Calculated properties

crystal & space group & theory & result \\
\hline
monoclinic Ge₄Ta₃Tm₂ & No. 14 & r2SCAN, from the optical spectrum & plasma energy of the free electrons 2.68 eV \\
tetragonal BaCa₄Sr₈ & No. 87 & r2SCAN, for the best-conducting or the mean polarisation & energy of the lowest plasmon for the best-conducting or the mean polarisation 7.78 eV \\